SrPdGa (space group Pnma) by DFT (r2SCAN) → average Bader volume of Sr 19.0 Å^3, average Bader volume of Pd 26.6 Å^3, average Bader volume of Ga 21.3 Å^3
Ir$_2$Zn$_3$Al$_8$ (space group Cmmm) by DFT (r2SCAN) → ΔH$_f$ -0.40 eV atom⁻¹
LaRuH$_5$ (space group Immm) by DFT (r2SCAN) → distance to the convex hull 44 meV per atom, cohesive energy per atom 3.59 eV atom⁻¹, calculated density 6.05 g cm⁻³
TaMnNiPt (space group Pmmm) by DFT (r2SCAN) → free-carrier plasma frequency 4.03 eV, v$_F$,rms 5.46 ×10⁵ m/s, ρλ 18.3 ×10⁻¹⁶ Ω m², lowest plasma frequency ω$_p$ 3.75 eV, maximum plasma energy ħω_p 4.19 eV, product of bulk resistivity and mean free path (ρ$_{0λ}$) along the optimal axis 16.8 ×10⁻¹⁶ Ω m²
PdAs$_2$O$_6$ (space group Pmna) by DFT (r2SCAN) → calculated direct band gap 2.13 eV
La$_2$PdGa$_7$ (space group P4mm) by DFT (r2SCAN) → principal EFG component V$_{zz}$ at the Pd site -1.21 ×10²¹ V/m², (V$_{xx}$ − V$_{yy}$)/V$_{zz}$ at the Pd site 0.00, Pd quadrupolar coupling constant C$_Q$ (absolute value) 19.3 MHz, position of the highest-frequency peak in the palladium NQR spectrum 5.80 MHz
Mo$_2$Pd$_6$Ag (space group P-6m2) by DFT (r2SCAN) → 4d-projected electron count per Mo site in the occupied bands 5.1, molybdenum 4d band centre (filled states only, Fermi level at zero) -2.89 eV, 4d-projected electron count per Pd site in the occupied bands 9.3, palladium 4d band centre (filled states only, Fermi level at zero) -2.98 eV, 4d-projected electron count per Ag site in the occupied bands 9.9, silver 4d band centre (filled states only, Fermi level at zero) -4.49 eV
Ni$_2$AgZn$_9$ (space group P4/mmm) by DFT (r2SCAN) → reflectivity at 450 nm 63 %, reflectivity at 550 nm 58 %, reflectivity at 633 nm 64 %, reflectivity at 650 nm 64 %
K$_8$CaSe$_6$ (space group I-42m) by r2SCAN+rVV10 → closest Se–Se contact distance 2.81 Å, nearest-neighbour bond length d(Ca–Se) 2.91 Å, nearest-neighbour bond length d(K–Se) 3.29 Å
Ca$_2$Mg$_2$Zn (space group R-3m) by DFT (r2SCAN) → reflectivity at 450 nm 70 %, reflectivity at 550 nm 68 %, reflectivity at 633 nm 71 %, reflectivity at 650 nm 72 %
Hf$_6$ZnAl (space group P4/mmm) by DFT (r2SCAN) → CIE L* 82, CIELAB a* -1, b* coordinate in CIELAB colour space 3, CIELAB chroma 3
BeS (space group P-3m1) by r2SCAN+rVV10 → electron density-of-states effective mass 2.6 m_e, effective density of states for electrons at room temperature 1e+20 cm⁻³, energy separation between the two lowest conduction bands 1.55 eV, hole effective mass 0.84 m_e, m$_{dh}$* 3.8 m_e, N$_v$ at room temperature 1.9e+20 cm⁻³
ThOs2Ge2 (space group I4/mmm) by DFT (r2SCAN) → absorption cross section per unit volume of a small sphere in water from 400 to 700 nm 10 μm²/μm³, absorption cross section per unit volume of a small sphere in water from 700 to 1350 nm 8.2 μm²/μm³
CuCrAsO6 (space group P42nm) by r2SCAN+U → m(Cu) 1.03 μB, m(Cr) -1.70 μB
Y3Te2Se (space group C2/m) by r2SCAN+rVV10 → imaginary part of the dielectric constant due to interband transitions at 3 eV 2.5, imaginary part of the dielectric constant due to interband transitions at 5 eV 7.8
YSc$_2$AgO (space group P4/mmm) by DFT (r2SCAN) → average interband ε₂ between 800 and 2500 nm 24
Ba$_6$Pt$_2$Zn (space group P-31m) by DFT (r2SCAN) → Fermi-level density of states g(E$_F$) in the presence of SOC 0.46 per eV per atom
MgRhPdSn (space group F-43m) by DFT (r2SCAN) (remark: metallic, and in good metals electrons carry most of the heat) → B/G 4.88, speed of sound (longitudinal) 4.51 km/s, transverse acoustic velocity 1.81 km/s, Debye-averaged speed of sound 2.05 km/s, Debye temperature (Θ$_D$) 241 K, theoretical minimum κ$_L$ 0.71 W/(m·K)
MgZnIn$_2$ (space group P4/mmm) by DFT (r2SCAN) → nearest-neighbour bond length d(Mg–In) 3.10 Å, nearest-neighbour bond length d(Zn–In) 3.10 Å
BaAu$_2$InGe (space group P4/nmm) by DFT (r2SCAN) → mean atomic volume 24.3 Å³/atom
LaZr$_2$ (space group Cmcm) by DFT (r2SCAN) → 5d-projected electron count per La site in the occupied bands 2.5, lanthanum 5d band centre (filled states only, Fermi level at zero) -1.22 eV, 4f-projected electron count per La site in the occupied bands 0.1, lanthanum 4f band centre (filled states only, Fermi level at zero) -0.70 eV, 4d-projected electron count per Zr site in the occupied bands 3.0, zirconium 4d band centre (filled states only, Fermi level at zero) -1.21 eV
Ca$_2$ScCrO$_6$ (space group P2$_1$/c) by r2SCAN+U shifted to the HSE06 gap → long-wavelength refractive index 2.52, high-frequency dielectric constant ε$_∞$ 6.34, refractive index n (λ = 589 nm) 3.29, long-wavelength birefringence 0.111, birefringence (λ = 589 nm) 0.387, direct absorption onset at α = 1 μm⁻¹ 1.80 eV
MgAg$_2$Zn (space group Imm2) by DFT (r2SCAN) → principal EFG component V$_{zz}$ at the Mg site 0.52 ×10²¹ V/m², (V$_{xx}$ − V$_{yy}$)/V$_{zz}$ at the Mg site 0.03, Mg quadrupolar coupling constant C$_Q$ (absolute value) 2.50 MHz, position of the highest-frequency peak in the magnesium NQR spectrum 0.751 MHz, principal EFG component V$_{zz}$ at the Zn site -0.32 ×10²¹ V/m², (V$_{xx}$ − V$_{yy}$)/V$_{zz}$ at the Zn site 0.10
SrSb$_2$S$_4$ (space group Cmcm) by r2SCAN+rVV10 → ΔH$_f$ -0.89 eV atom⁻¹